LDA predicts that the neutral Se vacancy (next to 2 Ca and 4 La) in Ca4LaSe5 (space group I4/mmm, No. 139) (30-atom cell, from the pure elements) (remark: doubtful: it includes the strain energy of another functional's geometry) has a formation energy E_f of 5.1 eV.
MS0 gives the neutral Cu interstitial in CsKAgSb (space group Ama2, No. 40) (32-atom cell, from the pure elements) (remark: doubtful: it includes the strain energy of another functional's geometry) a formation energy E_f of 2.1 eV.
HSE06 gives the neutral I vacancy (1-fold site) in H2Pb3O3I2 (space group P-1, No. 2) (40-atom cell, from the pure elements) (remark: doubtful: it includes the strain energy of another functional's geometry) a formation energy E_f of 2.7 eV.
HSE06 gives a neutral vanadium antisite on the Ni site in Na2NiVF7 (space group Imma, No. 74) (44-atom cell, from the pure elements) (remark: not the ground state; doubtful: two programs disagree under PBEsol) a formation energy E_f of -2.2 eV.